Simulation summary

1. BaSrTh2V4O12 (Pm): r²SCAN+U bulk modulus 171 GPa